With harmonic transition-state theory on rev-vdW-DF2, we obtain for the reaction Rh(C2H4)2(acac)* + O* → Rh(CH3C(O)CHC(CH2)O)(C2H4)2* + OH* on Rh(211) precovered with 7.9 O per nm² (1.78 nm² cell, acac: acetylacetonate) (remark: this method missed its lab check on clean surfaces' barriers; the surface itself rearranges; the layer rearranges into a higher form than its reference, and a lower one may exist; the barrier may be too high, as the path starts above the reactants' lowest state; may be too fast, as any rise to the separated fragments isn't counted) a common logarithm of the rate constant of the forward reaction in s⁻¹ per site, at 200 °C and unit coverages of -1.6, a common logarithm of the rate constant of the forward reaction in s⁻¹ per site, at 300 °C and unit coverages of 0.7 and a common logarithm of the rate constant of the forward reaction in s⁻¹ per site, at 400 °C and unit coverages of 2.3.
With HSE06 on r2SCAN geometries, we obtain for an H atom (of a hydroxyl; nearest O at 0.968 and 2.50 Å; its O has Zn at 2.03 Å (which has 4 O), Zn at 2.12 Å (5 O), In at 2.37 Å (5 O)) at interstitial H (charge -1; as a hydroxyl; nearest metals Zn at 2.5 Å, Zn at 2.6 Å, In at 2.8 Å, Ga at 2.9 Å and Zn at 3.1 Å) in low-density amorphous InGaZnO4 (5.24 g/cm³) (remark: such values missed their lab check, which had only other elements; a learned potential made the glass; the structure isn't a minimum in HSE06; metals trap two of the electrons, and in HSE06 such forms are almost never as stable as charge +1) an electric quadrupole coupling constant C_Q of the ²H nucleus of 0.301 MHz and a quadrupolar asymmetry of 0.05.
With DD-RSH-CAM, we obtain for In on Pb's site in rock-salt PbSe in Fm-3m (remark: a charge may not be stable; a further charge may be stable; this method missed its lab check) a most positive stable charge of 1 e and a lower end of the stable charge-state range of -1 e.
Calculations on Mg on Al's site next to a vacancy of O in θ-Al2O3 in C2/m (charge 0, spin 1/2, on the O site with 3 Al at a mean 1.83 Å and the Al site with 6 O at a mean 1.93 Å, about C1 symmetry, nucleus: O with 3 Al at 1.80 to 1.95 Å and 1 Mg at 2.10 Å, 4.24 Å from the atom with the most spin) with PBEsol on HSE06 geometries (remark: this charge is never the stable one) yield a ¹⁷O A_iso of -16.1 MHz, a ¹⁷O dipolar hyperfine coupling T (A∥ = a_iso + 2T) of -2.33 MHz, a quadrupolar coupling constant χ of oxygen-17 of -2.05 MHz and a Voronoi spin population of the atom of 0.018 electrons.
Calculations on interstitial W in wurtzite GaN in P63mc (charge +2, spin 1, about Cs symmetry, nucleus: Ga with 4 N at 1.92 to 1.97 Å, 3.29 Å from the atom with the most spin, mean of 2 alike) with DD-PBE0 on HSE06 geometries (remark: the isotropic part lacks core polarization) yield an isotropic hyperfine parameter a(⁶⁹Ga) of 17.1 MHz and a b(⁶⁹Ga) (axial hf term, A∥ = a + 2b) of 1.04 MHz.
With r²SCAN, we obtain for the 15 non-hydroxyl O atoms (those within 4 Å of the defect) at two interstitial H from a split H2 (charge 0; as one H on metal and a hydroxyl; the metals nearest to either H are In at 1.9 Å, Zn at 2.4 Å, Zn at 2.4 Å, Zn at 2.5 Å and Zn at 2.5 Å) in amorphous In-Ga-Zn oxide (In:Ga:Zn = 2:1:2) (remark: not checked against measurements; a learned potential made the glass) a mean O 1s binding energy shift in the initial-state approximation, relative to the same atoms without the defect of -0.01 eV.
Calculations on the reaction 1/2 H2(g) → H(surface) on H-adsorbed NbN(100) (θ = 5.2 H/nm², initially adsorbate-free surface) (0.78 nm² slab cell) with RPBE//r2SCAN+rVV10 (remark: not checked against measurements; a rebuilt layer, which a real surface needn't reach) yield a mean ΔE_rxn from zero up to this coverage of 0.08 eV and a mean reaction energy between 2.6 nm⁻² and this coverage of -0.01 eV.
With HSE06//r2SCAN+rVV10, we obtain for the removal of one surface atom as GeF4(g) on H-terminated Ge(100)-(2×1), one H per dimer atom, after substituting F for 4.7 H per nm² (1.28 nm² slab cell) (remark: not checked against measurements; an upper bound) an E_rem, lowest value among the sites found, any ligands sourced from the surface of 3.49 eV.
With r2SCAN+rVV10//rev-vdW-DF2, we obtain for the reaction Ni(dmap)2* + O* → Ni(CH3N(CH3)CH2C(CH3)O)(dmap)* + OH* on Ni(111) (dmap: 1-dimethylamino-2-propoxide) (remark: this method puts whole depositions too far uphill) a reaction energy at infinite separation of the adsorbed species of -0.30 eV.
With harmonic transition-state theory on RPBE//rev-vdW-DF2, we obtain for the reaction AlH2(Cp)* → AlH(Cp)* + H* on Al-terminated Ni2Al3(10-11) (remark: an adsorbate's ring lies on the surface, and has nearly left its metal) a base-10 logarithm of the forward reaction rate constant in s⁻¹ at 200 °C of 13.0, a base-10 logarithm of the forward reaction rate constant in s⁻¹ at 300 °C of 13.1 and a base-10 logarithm of the forward reaction rate constant in s⁻¹ at 400 °C of 13.1.
Calculations on heavily doped ZnSe (F-43m) with 3.12% substitution of Zn by Li ([Li] = 6.9×10²⁰ cm⁻³) (periodically repeated neutral dopants, lattice constants fixed at the undoped r2SCAN values, no SOC) with LAK on r2SCAN geometries (remark: not checked against measurements) yield a no. of itinerant holes per dopant atom of 1.
With r²SCAN, we obtain for Au at the In position in cubic In2O3 (at the In site with 6 O neighbors (average distance 2.18 Å), spin moment 0 μB in the +2 charge state and 1 μB in the +1 charge state) (remark: one charge is never the lowest (negative U)) a configuration-coordinate difference ΔQ between the q = +2 and q = +1 equilibrium geometries of 2.21 amu^½ Å and a ΔR_max between charge states +2 and +1 of 0.26 Å.
Calculations on a surface Pt atom (bonded to H and 9 Pt; 0.1 Å above the adsorbate-free surface's top heavy atom; one of 3 alike) beside the adsorbed product of the step OMe* → H2C=O* + H* (earlier: OMe is adsorbed alone) on pristine Pt(111) (adsorbate coverage of 0.94 per nm²) with r2SCAN ΔSCF on r2SCAN+rVV10 geometries (remark: the program warned about the relaxation's electronic state; the product may have lower forms) yield a Pt 4f7/2 binding energy (referenced to the Fermi level, calibrated to one measured line) of 70.91 eV, a XPS chemical shift of Pt 4f7/2 from the substrate component of -0.15 eV, an initial-state contribution to the Pt 4f7/2 core-level shift relative to the substrate peak of -0.35 eV and a Pt 4f7/2 XPS shift due to final-state effects, measured from the substrate's own peak of 0.20 eV.
Calculations on an Au(001) top electrode / P4mm BaTiO3(001) / SrO-terminated SrRuO3(001) bottom electrode stack under short-circuit conditions (17 cation planes ending in TiO2, cubic perovskite SrRuO3 and fcc Au electrodes coherently matched to the film, abrupt single-domain model, P pointing from the top interface toward the bottom) with TASK on r2SCAN+rVV10 geometries (remark: the same calculation in HSE06 missed its lab check; sensitive to the k-mesh; a band edge is near the Fermi level in r2SCAN+rVV10, so carriers may spill into the film) yield a Schottky barrier for electrons ΦBn (P away from the contact) of 0.29 eV, an n-type SBH (polarization into the interface) of 0.27 eV, a φBp at the interface where P points from the electrode into the film of 2.33 eV and a hole barrier Φh at the interface with positive bound polarization charge of 2.36 eV.
With harmonic transition-state theory on r2SCAN+rVV10//rev-vdW-DF2, we obtain for Hf(NH2)I3* dissociation to Hf(NH2)I2* + I* on the HfN(100) surface exposing both Hf and N (remark: the same calculation in rev-vdW-DF2 missed its lab check on barriers) a base-10 logarithm of the forward reaction rate constant in s⁻¹ at 200 °C of 7.1, a base-10 logarithm of the forward reaction rate constant in s⁻¹ at 300 °C of 8.1, a base-10 logarithm of the forward reaction rate constant in s⁻¹ at 400 °C of 8.8 and a log10 of the reverse rate coefficient in s⁻¹ per surface site at 300 °C, for unit coverages of the reacting species of 11.2.
Calculations on one N adatom on adsorbate-free anatase TiO2(101) with r2SCAN+rVV10 (remark: not checked against measurements) yield an adatom adsorption energy, E_ads = E(slab+atom) − E(slab) − E(atom) of -2.062 eV.
With B2GP-PLYP-D3(BJ)//ωB97X-D3(BJ), we obtain for the gas-phase electron-impact dissociative ionization Cr(CO)5(OH2) + e⁻ → H2O⁺ + Cr(CO)5 + 2e⁻ (remark: not checked against measurements) a thermochemical reaction threshold ΔE(0 K) of 13.35 eV.
Calculations on N2 as a molecular interstitial in an amorphous oxide with cation composition Ga:Zn = 1:5 (adjacent to a void, where the 0 charge state is an intact N2 molecule with one N coordinated to no cation and the other to Zn at 2.44 Å, EF at the conduction band edge, with respect to gaseous N2) with HISS (remark: a learned potential made the glass; not checked against measurements; without dispersion; one site in one model) yield a defect formation energy, q = 0 of 1.39 eV.
Calculations on a Zn atom (bonded to 4 O; 3.43 Å from the defect) at an O vacancy holding two H (charge +2; as one H on metal and a hydroxyl; the missing O was bonded to 4 Zn; nearest metals Zn at 1.7 Å, Zn at 2.0 Å, Zn at 2.2 Å, Zn at 2.6 Å and In at 3.1 Å) in a-InZnO (In:Zn = 1:5) with HSE06 on r2SCAN geometries (remark: such values missed their lab check; a learned potential made the glass; includes a lasting rearrangement of the glass) yield a C_Q(⁶⁷Zn) of 18.9 MHz.
Calculations on the gas-phase oxidative addition TaHCp2 + NH3 → TaH2(NH2)Cp2 with ωB97X-D3(BJ) yield a singlet TS entropy relative to isolated reactants (T = 298 K, p = 1 bar) of -160.5 J/(mol K) and a ΔZPVE from the separated reactants to the singlet TS of -0.9 kJ mol⁻¹.
Calculations on an O atom (bonded to 2 In, 1 Ga and 1 Zn at 1.82 to 2.25 Å) in amorphous In-Ga-Zn oxide (In:Ga:Zn = 5:1:6) (defect-free, quenched sample 6) with LAK on r2SCAN geometries (remark: such values missed their lab check; a learned potential made the glass) yield a ¹⁷O quadrupole coupling C_Q (eQV_zz/h) of 3.32 MHz.
With rev-vdW-DF2, we obtain for the band of the bend of OH bonded to Ge (one mode per cell) at the reacting site after the step H2O(g) → OH* + H* (at neighbouring atoms of two dimers in one row (bare Ge and bare Ge)) on clean Si(001)-2×1 (2.4 nm² cell) (remark: the product may have lower forms) a wave number (harmonic) of 887 1/cm.
With r2SCAN+rVV10//rev-vdW-DF2, we obtain for an adlayer of ZrCp on Al-terminated D023-ZrAl3(110) (slab cell with a surface area of 2.45 nm²) (remark: not checked against measurements) an E_f per adsorbate at 3.7 nm⁻² (average, referenced to Zr(s), CH4(g) and H2(g)) of 4.33 eV and an E_f per adsorbate at 4.1 nm⁻² (average, referenced to Zr(s), CH4(g) and H2(g)) of 4.54 eV.
Calculations on the reaction Si-O + CH3OH → Si-OCH3 + H-O of one molecule with one Si-O bond in amorphous SiOCN with 11% H (modelled as Si40O40N18C10H14) (at one 1.63 Å bond picked for a low transition state, with the attacked Si bonded to 4 O, and the leaving O to 2 Si at an angle of 156° to the bond, at the transition state) with r2SCAN+rVV10 (remark: the glass is a bond-switching model) yield a Bader charge on the attacked Si atom of 3.25 e, a net Bader charge on the departing O of -1.52 e, a Bader effective charge of the O atom originating from the molecule of -1.32 e and a Bader charge on the transferred H atom of 0.63 e.